Simulation summary

When an O atom (bonded to 3 In and 1 Zn; to 3 In and 2 Zn without the defect; 2.62 Å from the defect) at an O vacancy (charge +2; the missing O was bonded to 3 In and 1 Zn; nearest metals In at 2.0 Å, In at 2.2 Å, In at 2.6 Å, Zn at 2.8 Å and Zn at 2.9 Å) in amorphous oxide of In and Zn in the atomic ratio 1:3 is calculated with DFT-r2SCAN (remark: such values missed their lab check; a learned potential made the glass; includes a lasting rearrangement of the glass), the quadrupole coupling C_Q of ¹⁷O is 5.50 MHz and the field-gradient asymmetry η is 0.36.
When CHCCC(a) → CCC(a) + CH(a), θ-CuAl2(001), Al termination is calculated with rev-vdW-DF2 (remark: the surface itself rearranges), the C-C distance in the transition state (breaking bond) is 2.11 Å, the magnitude of the transition state's imaginary frequency (rigid slab) is 425 cm-1, the net Bader charge on the adsorbate in the transition state is -4.13 e and the zero-point correction to the forward barrier is -0.09 eV.
We ran r2SCAN ΔSCF on r2SCAN+rVV10 geometries on an N atom (in C8H21HfN2; bonded to 2 C and Hf; one of 2 alike) of the adsorbed product of the step O-Hf(NEt2)3* → O-HfH(NEt2)2* + EtN=CHMe (earlier: Hf(NEt2)4 binds at O-H and loses NEt2 as HNEt2) on α-cristobalite SiO2(101) slab with single (Q3) silanols at a coverage of 4.9 nm⁻² (adsorbed at an areal density of 0.61/nm²) (remark: not checked against measurements; the product may have lower forms) and found that its core-level N 1s binding-energy shift (relative to N bonded to 2 C and Hf in gaseous Hf(NEt2)4) is 0.19 eV, its initial-state part of the N 1s shift (relative to N bonded to 2 C and Hf in gaseous Hf(NEt2)4) is 0.66 eV and its final-state (screening) part of the N 1s shift (relative to N bonded to 2 C and Hf in gaseous Hf(NEt2)4) is -0.47 eV.
We ran ωB97M-V/C-PCM//B3LYP-D4 with no outer waters and a literature proton hydration energy on the aqueous half-reaction [WO(OH)2(H2O)3]²⁺ + e⁻ ⇌ [WO(OH)2(H2O)3]⁺ (remark: the same calculation in ωB97M-V/SMD missed its lab check) and found that its standard reduction potential vs SHE is 1.06 V.
We ran ωB97X-D3(BJ) on gaseous Ir(CO)(CNMe)⁻ (singlet, anion of: carbonyl(methyl isocyanide)iridium) and found that its zero-point energy is 1.502 eV.
When the Al vacancy on Al-terminated A15 Mo3Al(210) (bulk-truncated surface, most stable termination) is calculated with DFT-PBEsol (remark: not checked against measurements; this ideal face wouldn't be stable in equilibrium), the effective formation energy (against the bulk, stoichiometric crystal at 300 °C) is 1.20 eV.
When the elementary step CH3CCH* + * → CH2CCH* + H* on Mo(111) is calculated with harmonic transition-state theory on rev-vdW-DF2 (remark: this method missed its lab check on barriers), the log10 of the forward rate constant in s⁻¹ (200 °C) is 9.0, the log10 of the forward rate constant in s⁻¹ (300 °C) is 9.6, the log10 of the forward rate constant in s⁻¹ (400 °C) is 10.0, the log10 of the backward rate constant in s⁻¹ (300 °C, per site at unit coverages) is 5.4 and the log10 of the reaction probability per collision from the gas (300 °C) is 0.0.
We ran r2SCAN+rVV10 on one triplet O2 molecule in Si40C44H60 model of a-SiC:H at 42 at% H (at rest in the deepest energy well of a single cell, centered 2.92 Å from the closest atom of the undisturbed matrix, with a closest contact of 2.63 Å between O and H) (remark: the glass is a bond-switching model; the search can miss sites where the gas takes an electron or reacts) and found that its harmonic wavenumber of the guest with the glass held still (highest mode) is 1610 cm-1, its harmonic wavenumber of the guest with the glass held still (2nd highest mode) is 70 cm-1, its harmonic wavenumber of the guest with the glass held still (3rd highest mode) is 60 cm-1, its harmonic wavenumber of the guest with the glass held still (4th highest mode) is 50 cm-1, its harmonic wavenumber of the guest with the glass held still (5th highest mode) is 40 cm-1 and its harmonic wavenumber of the guest with the glass held still (6th highest mode) is 30 cm-1.
We ran RPBE on the Σ27 (552)[1-10] symmetric tilt grain boundary in CsCl-type RuAl (remark: not checked against measurements) and found that its grain boundary energy is 1.524 J/m².
We ran LAK on r2SCAN geometries on an O atom (neighbours Zn at 2.01 Å (which has 4 O), In at 2.08 Å (4 O), In at 2.19 Å (6 O), In at 2.20 Å (6 O); 4.0 Å from the defect) at an O vacancy holding one H (charge 0; as H on metal; the missing O was bonded to 1 In and 2 Zn; nearest metals Zn at 1.8 Å, Zn at 2.2 Å, Zn at 2.8 Å, In at 3.0 Å and Zn at 3.3 Å) in a-InGaZnO (In:Ga:Zn = 1:1:2) (remark: a learned potential made the glass; it may ionize in a larger cell; this form is never the stable one in HSE06) and found that its net s spin on the atom (in its PAW sphere) is 0.009 electrons and its net p spin on the atom (in its PAW sphere) is 0.056 electrons.
We ran a collision-limit estimate on PBE0-D3(BJ) on the gas-phase reaction [BH2(NMe2)]2 → 2 BH2(NMe2) (remark: not checked against measurements) and found that its log10 of an upper bound on the high-pressure rate constant in s⁻¹ (200 °C) is 10.5 and its log10 of an upper bound on the high-pressure rate constant in s⁻¹ (300 °C) is 12.1.
We ran DFT-PBEsol on Y2Rh3Sn5 in Cmc21 (r2SCAN structure, axes a < c < b) and found that its ballistic conductance per area (across the (111) plane) is 0.469 ×10¹⁵ S/m².
We ran RPBE//r2SCAN+rVV10 on the reaction O-AlMe2* + O3 → O-AlMe(OOOMe)* (oxidant's insertion; following O-H* + AlMe3 → O-AlMe2* + CH4; the grafted Al is bonded to one O and one OH of the surface) on hydroxyl-covered α-Al2O3(0001) surface bearing 15.3 bridging OH groups nm⁻² (surface supercell of 1.37 nm²) (remark: not checked against measurements; its electronic state is in doubt; the surface has already gained unpaired spins) and found that its adsorption energy before reaction (negative if bound) is -0.45 eV.
We ran DFT (LDA) on (Pb, F) co-doped rutile TiO2 with 1 Pb replacing Ti and 2 F replacing O in 8 formula units (energetically preferred among the configurations studied, free of stress, space group No. 44 (Imm2), a ≤ b (ideal rutile host axes)) (remark: not checked against measurements) and found that its lattice constant a is 4.917 Å, its lattice constant b is 4.917 Å, its lattice constant c is 2.957 Å, its volume per formula unit is 35.22 Å³ and its largest deviation of a cell angle from 90° is 9.8 degrees.
We ran PBE0-D3(BJ)//ωB97X-D3(BJ) on the gas-phase dissociative ionization e⁻ + Hacnac → CH3NHC(CH)CH3 + CH3CO⁺ + 2 e⁻ (parent molecule: 4-methylamino-3-penten-2-one) and found that its thermochemical threshold energy at 0 K is 11.68 eV.
When B-doped layered hexagonal AlN (16.7% of cation sites, layers held flat) (on a wurtzite-phase (0001) template at +2% epitaxial strain, single quasirandom Al40B8N48 supercell) is calculated with DFT-r2SCAN (remark: not checked against measurements), the lattice constant a is 3.082 Å and the lattice constant c is 4.650 Å.
We ran r2SCAN+rVV10//rev-vdW-DF2 on the elementary step NH2NH* + * → NH2N* + H* on Cu(111) (remark: the same calculation in rev-vdW-DF2 missed its lab check) and found that its activation barrier from the adsorbed reactant is 1.58 eV.
We ran HSE06 (relaxed in HSE06) on self-trapped holes (a peroxide at charge +2) in amorphous InGaZnO4 of low density (4.75 g/cm³) (remark: a learned potential made the glass; not checked against measurements, and a related check on crystals missed) and found that its standard deviation over sites at the top of the valence band of the effective correlation energy U is 0.49 eV.
We ran RPBE//rev-vdW-DF2 on Al(Me-amd)Cl2 on Al3Sc(111), mixed Al/Sc termination (Me-amd: N,N'-dimethylacetamidinate) (remark: the same calculation in rev-vdW-DF2 missed its lab check; a pose with a barely broken bond is lower; some starts fell apart, so it may be short-lived) and found that its adsorption energy (negative if bound) is 0.05 eV and its formation energy (against Al(s), CH4(g), NH3(g), HCl(g) and H2(g)) is 2.06 eV.
When one W atom on free-standing pristine graphene, at 4% biaxial tension is calculated with r2SCAN+rVV10 (remark: not checked against measurements; assumes that the spin changes freely), the barrier to pass through the sheet from where it lands is 3.64 eV.
When a B atom (bonded to 3 F, and to O of the surface) of intact adsorbed BF3 on (111) surface of TiN with a full oxygen overlayer where the next nitrogen layer would lie and hydrogen on every third oxygen atom (adsorbed at an areal density of 1.08/nm²) is calculated with RPBE ΔSCF on r2SCAN+rVV10 geometries (remark: not checked against measurements; an idealized termination), the core-level B 1s binding-energy shift (relative to B bonded to 3 F in gaseous BF3, after adding the adsorbate-free surface's work function) is -5.25 eV.
We ran harmonic transition-state theory on r2SCAN+rVV10//rev-vdW-DF2 on the CH3CH2C* → CH3CHC* + H* step on the Si-terminated IrSi(011) slab (axes b < a < c) (remark: the same calculation in rev-vdW-DF2 missed its lab check on barriers) and found that its log10 of the forward rate constant in s⁻¹ (200 °C) is 5.0, its log10 of the forward rate constant in s⁻¹ (300 °C) is 6.4, its log10 of the forward rate constant in s⁻¹ (400 °C) is 7.4 and its log10 of the backward rate constant in s⁻¹ (300 °C, per site at unit coverages) is 3.8.
When the reaction SiClCH3* → SiCH3* + Cl* on Si-terminated TaSi2(10-12) is calculated with harmonic transition-state theory on optB88-vdW//rev-vdW-DF2 (remark: the same calculation in rev-vdW-DF2 missed its lab check on barriers), the log10 of the forward rate constant in s⁻¹ (200 °C) is 8.8, the log10 of the forward rate constant in s⁻¹ (300 °C) is 9.5, the log10 of the forward rate constant in s⁻¹ (400 °C) is 10.0 and the log10 of the backward rate constant in s⁻¹ (300 °C, per site at unit coverages) is 4.6.
We ran DFT-r2SCAN on diffusion of the Ti vacancy along the (101) twin boundary in C54 TiSi2 (axes ordered a < b < c) (remark: not checked against measurements) and found that its migration barrier (along [010]) is 4.48 eV, its migration barrier (along [-101]) is 3.24 eV, its migration barrier in the easiest direction minus the bulk's is -0.60 eV and its migration barrier in the easiest direction minus the bulk's, plus the segregation energy is -1.22 eV.